Computed values

r²SCAN with HSE06 band edges predicts that C on P's site in SrZnPF (space group P4/nmm) (in the growth that favours it most) (remark: further charges may be stable) has a formation energy E$_{f}$ of the defect with charge 0 for a Fermi level at the top of the valence band of 2.88 eV and a formation energy E$_{f}$ of the defect with charge -1 for a Fermi level at the top of the valence band of 3.48 eV.
r²SCAN with HSE06 band edges gives Mg on Bi's site in Bi2O2(SeO4) (space group Ccce) a number of singly occupied orbitals in the +2 charge state of 1, a number of singly occupied orbitals in the +1 charge state of 0.00 and a number of singly occupied orbitals in the -1 charge state of 0.00.
CCSD(T) embedded in RPA+ gives diffusion of the $\mathrm{C_{O}}$-$\mathrm{V_{O}}$ complex in Al$_{2}$O$_{3}$ (corundum, q=0) (remark: this method missed its lab check) a migration barrier in all three dimensions of 2.99 eV.
r²SCAN+rVV10 predicts that the (0001) surface of PtSe2 (space group R-3m) (ending in Se over Pt, Se and Se, from the bulk band edges) has a conduction band minimum below the vacuum level of 4.89 eV.
r²SCAN+rVV10 predicts that a neutral vanadium vacancy in VCuO$_{4}$ (space group Imma, orthorhombic) (in the vanadium-rich limit) has an E$_{form}$ of 11.22 eV.
RPA+ on HSE06's orbitals gives interstitial indium ($\mathrm{In_{i}}$) diffusion in GaSb (zinc-blende, q=+1) (remark: HSE06's gap at that k-point is only 0.45 eV in one structure, and the RPA is unsure at small gaps) a migration barrier in all three dimensions of 1.38 eV.
r2SCAN gives the (010) surface of Zn$_{3}$CdO$_{4}$ (space group Pmn2$_{1}$, orthorhombic) (CdZnO termination above O, from the bulk band edges) a conduction band minimum below the vacuum level of 4.97 eV.
HSE06 predicts that S on O's site next to Y on Hf's site in monoclinic HfO2 (space group P21/c) (remark: a level of S_O–Y_Hf may be missing) has a metastable E(+4/+3) - E$_{VBM}$ of 0.52 eV, a metastable E$_{CBM}$ - E(+4/+3) of 5.16 eV, a metastable E(+3/+2) - E$_{VBM}$ of 2.15 eV, a metastable E$_{CBM}$ - E(+3/+2) of 3.54 eV, a metastable E(+2/+1) - E$_{VBM}$ of 1.22 eV and a metastable E$_{CBM}$ - E(+2/+1) of 4.47 eV.
r2SCAN predicts that the (0001) surface of ZrHfN$_{2}$ (space group R$\bar{3}$m, rhombohedral) (half a layer of Zr termination above N) has an average surface stress (f$_{xx}$ + f$_{yy}$)/2 (positive in tension) of 1.1 N/m.
HSE06 predicts that an iron-for-hafnium substitution in Hf$_{3}$Sr$_{2}$O$_{8}$ (space group C2/m, monoclinic) (Wyckoff site 4h, x = 0, y = 0.26, z = 0.5) has an E(+1/0) - E$_{VBM}$ of 1.15 eV, an E$_{CBM}$ - E(+1/0) of 4.81 eV, an E(0/-1) - E$_{VBM}$ of 1.29 eV, an E$_{CBM}$ - E(0/-1) of 4.66 eV, an E(-1/-2) - E$_{VBM}$ of 3.74 eV and an E$_{CBM}$ - E(-1/-2) of 2.21 eV.
r2SCAN gives a neutral silicon vacancy in TiYSi (space group P4/nmm, tetragonal) (in the silicon-rich limit) an unrelaxed defect formation energy of 3.38 eV and a ΔM$_{tot}$ of -0.8 μB.
r²SCAN with HSE06 band edges gives La on Ca's site in CaTi2O5 (space group Pbam) (remark: further charges may be stable; Its formation energy is below zero at every Fermi level, so either the crystal takes up this defect in bulk, or a competing phase that would limit it isn't listed) a free-to-bound emission linewidth at 300 K (hole capture in charge state 0) of 0.54 eV.